Computed values

rev-vdW-DF2 predicts that CH2 adsorbate on Ir(111) with a preadsorbed Me-amd density of 2.5 nm⁻² (1.61 nm² cell, Me-amd: N,N'-dimethylacetamidinate) has a closest C(ads)–Ir(surf) contact of 2.08 Å and a longest C-H bond length in the adsorbate of 1.11 Å.
r2SCAN on r2SCAN+rVV10 geometries gives a surface Ta atom (bonded to 10 Ta, and to Cl of the adsorbate; level with the adsorbate-free surface's top heavy atom; one of 6 alike) beside intact adsorbed HfCl4 on bare (110)-oriented tantalum surface (adsorbate coverage of 0.81 per nm²) (remark: partly dissociated, with a bond stretched by over 18%) a ground-state q_Bader(Ta) of 0.06 e, a Bader atomic charge q(Ta) in the core-hole final state, hole charge counted of -0.62 e and a range (max − min) of Ta 4f7/2 shifts over like atoms in the initial-state approximation of 0.16 eV.
HSE06 on r2SCAN geometries predicts that an O atom (bonded to 3 In and 1 Zn; 2.56 Å from the defect) at interstitial H (charge +1; as a hydroxyl; nearest metals Zn at 2.3 Å, Zn at 2.4 Å, Zn at 2.6 Å, In at 2.8 Å and Zn at 3.0 Å) in amorphous 5:1:3 indium-gallium-zinc oxide (remark: such values missed their lab check; a learned potential made the glass) has a C_Q(¹⁷O) of -2.57 MHz.
binary-encounter-Bethe (BEB) theory on G0W0 levels//ωB97X-D3(BJ) gives gaseous InCl2(OSiH3) (name: dichloro(siloxo)indium) (remark: this method missed its lab check) a peak total electron-impact ionisation cross-section of 16.0 Å².
r2SCAN+rVV10 gives a free-standing (-111) film of 6 cation layers cut from monoclinic (P21/c) HfO2 (with 2 H2O taken up on each face, doped with 2 Al for Hf and 1 O vacancy per 44 Å² cell, dopants in the second cation layer) (remark: not checked against measurements) an average change in bond vectors upon doping, cation layer 1 counted from the surface near the dopants of 0.54 Å, an average change in bond vectors upon doping, cation layer 2 counted from the surface near the dopants of 0.62 Å, an average change in bond vectors upon doping, cation layer 3 counted from the surface near the dopants of 0.23 Å, an average change in bond vectors upon doping, cation layer 4 counted from the surface near the dopants of 0.10 Å, an average change in bond vectors upon doping, cation layer 5 counted from the surface near the dopants of 0.05 Å and an average change in bond vectors upon doping, cation layer 6 counted from the surface near the dopants of 0.03 Å.
HSE06 on r2SCAN+rVV10 geometries predicts that zinc and hafnium co-doped AlN, hexagonal BN-like polymorph with planarity enforced, 16.7% and 16.7% of cation sites respectively (epitaxially strained to the (0001) plane of the wurtzite phase at -1% biaxial strain, single Al32Zn8Hf8N48 SQS) (remark: not checked against measurements) has an anion-aligned VBM shift from the wurtzite film of 0.51 eV and an E_CBM − E_CBM(wurtzite film), aligned at the anions of -0.30 eV.
DD-PBE0 on HSE06 geometries predicts that a Ga-for-P substitution (Ga(P)) in cubic indium phosphide in F-43m (charge -1, spin 1/2, about C1 symmetry, nucleus: In with 3 P at 2.55 to 2.58 Å and 1 Ga at 2.68 Å, 2.68 Å from the atom with the most spin) (remark: the isotropic part lacks core polarization) has an A_iso(¹¹⁵In) of 887 MHz and an anisotropic ¹¹⁵In hyperfine interaction constant b (A∥ = a + 2b) of 95.3 MHz.
r2SCAN ΔSCF on r2SCAN+rVV10 geometries gives a Cl atom (bonded to H, and to Si of the surface) of intact adsorbed HCl on bare β-Si3N4(10-10) (coverage 0.76 per nm²) (remark: its lab check passed, but had no case like this; at best metastable, as a reacted form is lower; less sure, as electrons probably drifted into a level that the hole pulls down) a binding energy Eb of the chlorine 2p3/2 level with respect to the vacuum level of the surface without adsorbates (calibrated to one measured line) of 208.15 eV.
r2SCAN on r2SCAN+rVV10 geometries gives one Ne atom in MgSiO3 with an amorphous structure (remark: not checked against measurements; a learned potential made the glass; in some cells counted from a lower form of the glass) a median Ea for permeation (highest transition state on the easiest route through the glass vs. the free gas, n = 5 cells) of 1.75 eV and a median diffusion barrier over 5 cells (highest point on the lowest-barrier path through the glass, relative to the lowest-energy site) of 1.54 eV.
RPBE on r2SCAN geometries predicts that Sn migration by the vacancy mechanism in Ti2AlC in P63/mmc (on Al's site, paired with a vacancy of Al) (remark: the same calculation in r2SCAN missed its lab check) has an activation energy for diffusion with a frozen-in vacancy concentration of 0.68 eV.
r2SCAN with HSE06 band edges gives Pd on Al's site in InAlP2 in P-4m2 a no-phonon line energy for electron trapping by the defect in charge state 0 of 1.37 eV, a relaxation energy for electron capture in charge state 0 of 0.19 eV, an avg. phonon energy (e⁻ capture at q = 0) of 34 meV, a lower bound on the electron–phonon coupling strength (Huang–Rhys S) for electron capture at defect charge 0 of 5.6, a classical activation energy for non-radiative electron capture by a centre of charge 0 of 1.85 eV and a PL FWHM (300 K, electron capture, initial charge 0) of 0.25 eV.
HSE06-D3(BJ)//r2SCAN+rVV10 predicts that the etch step (*Ge)(*Si)GeCl2 + HCl(g) → (*Ge)GeCl3 + *SiH (HCl breaking the Ge-Si back bond; once the site has reacted with 1 Cl2) on Si0.5Ge0.5(100)-(2×1), with one Cl on each dimer atom (at the Ge that starts bonded to Cl at 2.18, Cl at 2.27, Si at 2.44 and Ge at 2.52 Å, whose 2.44 Å bond breaks, 1.22 nm² cell) (remark: includes the strain of a crowded layer; its k-points omit Γ, so the gap may be too wide; one random arrangement of the alloy) has a calculated HOMO–LUMO gap of the thin slab before the step, including surface states of 1.84 eV, a highest occupied orbital energy of the initial slab on the absolute vacuum scale of -6.55 eV, a pre-reaction lowest unoccupied energy level of the slab with respect to vacuum of -4.70 eV, a calculated band gap Eg of the thin slab after reaction (surface states included, any gas-phase product removed) of 1.90 eV, a highest occupied orbital energy ε_HOMO of the slab relative to E_vac (post-step, any volatile product removed) of -6.69 eV and a lowest unoccupied energy level of the slab relative to vacuum after the reaction step and removal of any gaseous product of -4.79 eV.
LAK ΔSCF on r2SCAN geometries gives a Ga atom (with a share of the trapped electrons; neighbours O at 1.91, 1.96 and 2.05 Å; nearest metal Zn at 2.49 Å; 1.65 Å from the defect) at an O vacancy holding one H (charge -1; as H on metal; the missing O was bonded to 1 Ga and 2 Zn; nearest metals Zn at 1.6 Å, Ga at 1.6 Å, Zn at 2.6 Å, Zn at 2.7 Å and Zn at 3.4 Å) in amorphous 2:1:1 indium-gallium-zinc oxide (remark: not checked against measurements; a learned potential made the glass; it may ionize in a larger cell; metals trap two of the electrons, and in HSE06 such forms are almost never as stable as charge +1; without the cell's charged background, about 0.2 eV higher per unit of positive charge) an EB(Ga 2p) − ⟨EB(Ga 2p, defect-free film)⟩ of -0.40 eV.
r²SCAN predicts that cubic scandium trialuminide (Al3Sc) in Pm-3m (L1_2 structure, equibiaxial tension in the (110) plane with equal in-plane strains, free along the normal) has an energy relative to the unstrained crystal at 12% in-plane biaxial strain of 248.2 meV per atom.
harmonic transition-state theory on r2SCAN+rVV10//rev-vdW-DF2 gives SiH3N(CH3)2(ads) → SiH2N(CH3)2(ads) + H(ads) over Cl-precovered (7.2 per nm²) Ru/Si-terminated RuSi(110) of the CsCl type (in-plane cell area 0.97 nm²) (remark: the same calculation in rev-vdW-DF2 missed its lab check on clean surfaces' barriers; the barrier may be too high, as the path starts above the reactants' lowest state; the surface itself rearranges; the layer rearranges into a higher form than its reference, and a lower one may exist; may be too fast, as any rise to the separated fragments isn't counted) a decadic logarithm of the reactive sticking coefficient at 300 °C in the absence of blocking by the layer of 0.0.
r²SCAN predicts that a Ga atom (bonded to 5 O; 2.55 Å from the defect) at interstitial H (charge +1; as a hydroxyl; nearest metals Ga at 2.3 Å, Zn at 2.3 Å, Ga at 2.4 Å, Ga at 2.5 Å and In at 2.8 Å) in amorphous 1:4:1 indium-gallium-zinc oxide (remark: such values missed their lab check; a learned potential made the glass) has a NQCC C_Q for Ga-71 of 12.1 MHz and an asymmetry parameter of the nuclear quadrupole interaction of 0.32.
r2SCAN+rVV10//rev-vdW-DF2 predicts that the elementary step AlH(CH3)2* → AlH(CH3)* + CH3* over the Al termination of Al3Ti(110) in the presence of preadsorbed iodine (6.4 atoms/nm²) (in-plane cell area 1.4 nm²) (remark: the same calculation in rev-vdW-DF2 missed its lab check on clean surfaces' barriers; the layer has a lower arrangement that the search missed; the surface itself rearranges; counts from the reactant's rearranged layer; any barrier to entering the layer is left out) has a transition-state energy referenced to the vapour-phase reactant of -0.51 eV.
ωB97M-V/SMD//B3LYP-D4 with 12 explicit outer waters gives the aqueous-phase ligand substitution [Ba(H2O)9]²⁺ + C3H2O4²⁻ → [Ba(C3H2O4)(H2O)6] + 3 H2O (ligand, in any protonation state: malonate) (remark: this method missed its lab check; the method's mean absolute error on like measurements is 2.5 log units) a lg K for complex formation at 25 °C of 0.4 and a ΔrG⦵(25 °C) of -2.3 kJ/mol.
r²SCAN predicts that ruthenium substituted on an Si site at the coincidence interface of tetragonal WSi2(110) with Si-terminated 3C-polytype SiC(111) (one solute per 0.71 nm² of interface, lattice-matched at 4:9 surface cells with a 0.2° twist, mismatch strain of -1.7% and -2.5% taken up by SiC) (remark: not checked against measurements; an idealized interface, with no sites tried inside the SiC) has an E_seg,min (from a substitutional site in bulk WSi2, negative if bound) of -3.28 eV.
PBE0-D3(BJ)/SMD//B3LYP-D4 predicts that the reaction of the OH⁻ anion with Cd(OH)(H2O)2–TeH (model compound for CdTe) that cleaves the Cd–Te linkage in water (hydrolytic pathway, 1 M etchant, 3 added explicit waters) (remark: this method missed its lab check; the metal has fewer neighbors than in many solids, so may react far more easily than its film; the metal may hold too few waters; ωB97M-V's barriers on metals are below measured ones) has an activation free energy at 25 °C (largest rise from the reactants or any earlier minimum) of 58.4 kJ/mol and a log10(k_Eyring/s⁻¹) per bond at 25 °C with 1 mol/L etchant of 2.6.
optB88-vdW//rev-vdW-DF2 predicts that N2H4* dissociation to 2 NH2* on the Mo(110) surface covered with 2.7 N(CH3)2 per nm² (in-plane cell area 1.12 nm²) (remark: the same calculation in rev-vdW-DF2 missed its lab check on clean surfaces' barriers) has an activation energy from the adsorbed reactant of 0.12 eV, a reverse barrier height, Eb,rev, from products at infinite separation on the surface of 3.14 eV and a difference in gas-referenced transition-state energy between the covered and clean surfaces (covered − clean) of 0.24 eV.
r2SCAN on HSE06 geometries predicts that Hf on Si's site next to S on O's site in α-quartz SiO2 in P3221 (charge -1, spin 1/2, about C1 symmetry, nucleus: O with 2 Si at 1.59 to 1.64 Å, 3.82 Å from the atom with the most spin) (remark: this charge is never the stable one) has a ¹⁷O NQCC of -4.78 MHz and an atomic spin population (Voronoi partitioning) of 0.037 electrons.
r2SCAN+rVV10 gives wurtzite AlN with Sr on 4.17% of the cation sites and Ge on 4.17% of the cation sites (stress-free, one quasi-random Al44Sr2Ge2N48 cell, uniform polarization reversal through the layered hexagonal structure) (remark: not checked against measurements) a polarization switching barrier of 283.1 meV per formula unit, an energy difference between the reversed and initial states at fixed dopant positions of 5.2 meV per formula unit and a Ps along c (ΔP/2) of 132.2 μC cm⁻².
r²SCAN predicts that N3≡Ga• + OH near the polar-face Si3N4/GaN interface (0.6 Å inside GaN from interface 1, Si3N4/GaN on the (0001) Ga face) (remark: one site in one model; the site was built around H, so may be tight; a lower structure may be missing; its depth differs with its charge; not checked against measurements) has an E_bind (>0 = bound) relative to free OH•, charge 0 before and after of 4.47 eV, an energy released on binding a free OH radical, EF at the VBM of GaN of 2.59 eV, a passivation energy relative to a free OH radical (positive for binding), mid-gap Fermi level in GaN of 3.77 eV and an Eb(OH) relative to the isolated OH radical, Eb > 0 if bound, EF = EC of GaN of 4.47 eV.
r2SCAN+rVV10 on rescaled r2SCAN geometries gives C migration by the interstitial mechanism in TaB2 in P6/mmm (remark: not checked against measurements; the real crystal is probably full of vacancies, unlike this ideal one) a migration barrier for 3D diffusion without ZPE correction of 0.85 eV and a 3D diffusion barrier with r2SCAN zero-point correction of 0.81 eV.
LAK ΔSCF on r2SCAN geometries gives an In atom (neighbours O at 2.06, 2.12, 2.18, 2.31 and 2.63 Å; H at 1.76 Å; nearest metal Ga at 3.12 Å; 1.76 Å from the defect) at an O vacancy with two H 2.2 and 4.7 Å away (charge +2; as one H on metal and a hydroxyl; the missing O was bonded to 2 In, 1 Ga and 1 Zn; the metals nearest to the vacant site are Zn at 2.0 Å, Ga at 2.1 Å, In at 2.5 Å, In at 2.9 Å and Ga at 3.2 Å) in amorphous 1:2:1 indium-gallium-zinc oxide (remark: not checked against measurements; a learned potential made the glass; without the cell's charged background, about 0.2 eV higher per unit of positive charge) an EB(In 3d) − ⟨EB(In 3d, defect-free film)⟩ of 0.08 eV.
HSE06 on r2SCAN geometries gives one Y interstitial in FSG (SiOF) with 7% F (mean over the most stable site of each cell) (remark: not checked against measurements; the glass is a bond-switching model) a transition level (3+/+) above Ev of 3.00 eV.
rev-vdW-DF2//r2SCAN+rVV10 predicts that the reaction 1/2 I2(g) → I(surface) on bare Au(100) following iodine adsorption, 0.7 × 10¹⁴ cm⁻² I added (surface area of 1.34 nm² per cell) (remark: r2SCAN+rVV10 missed its lab check) has an integral reaction energy at this coverage, averaged from zero coverage of -1.27 eV.
r2SCAN on HSE06 geometries gives the H-Ca pair (H(i)–Ca(Al)) in corundum (alumina) (charge state -1, total spin 1/2, approximate point group C1) (remark: this charge is never the stable one) a sum of Al atomic spin populations of 0.02 electrons, a sum of Ca atomic spin populations of 0.00 electrons, a sum of H atomic spin populations of 0.65 electrons and a sum of O atomic spin populations of 0.33 electrons.
r²SCAN gives the 108 O atoms in amorphous In-Ga oxide (In:Ga = 1:2) (defect-free, quenched sample 6) (remark: not checked against measurements; a learned potential made the glass) an initial-state ΔBE(O 1s), avg. of the 18 atoms bonded to 3 Ga vs. avg. of all O of 0.22 eV, an initial-state O 1s core-electron binding energy (CEBE) relative to the mean of all O atoms, averaged across the 18 with bonds to 2 In and 1 Ga of -0.22 eV, an initial-state O 1s core-electron binding energy (CEBE) relative to the mean of all O atoms, averaged across the 12 with bonds to 2 In and 2 Ga of 0.12 eV, an initial-state ΔBE(O 1s), avg. of the 3 atoms bonded to 3 In vs. avg. of all O of -0.18 eV, an initial-state O 1s core-electron binding energy (CEBE) relative to the mean of all O atoms, averaged across the 3 with bonds to 3 In and 1 Ga of 0.10 eV and an initial-state O 1s core-electron binding energy (CEBE) relative to the mean of all O atoms, averaged across the 45 with bonds to 1 In and 2 Ga of -0.03 eV.
ωB97X-D3(BJ) gives the transition state of the gas-phase ligand exchange InCl3 + SiH(CH3)3 → InHCl2 + SiCl(CH3)3 (singlet path) an absolute frequency of the imaginary mode of 218 cm-1, an indium–silicon interatomic distance for the additional bond joining the reactants of 3.15 Å, an In-Si MBO (additional reactant–reactant bond) of 0.16 and an overall charge on the first reactant's atoms by Hirshfeld (stockholder) partitioning of -0.17 e.
rev-vdW-DF2 gives the surface reaction Ru(acac)2(CO)2* -> Ru(acac)(CO)2* + acac* on the (0001) surface of Ru precovered with 23.9 B per nm² (1.59 nm² cell, acac: acetylacetonate) (remark: this method missed its lab check on clean surfaces' barriers; the surface itself rearranges; the search may have missed a lower arrangement of the layer; only an estimate, as no saddle converged) an activation energy from the adsorbed reactant of 1.83 eV and a transition-state energy referenced to the vapour-phase reactant of -0.14 eV.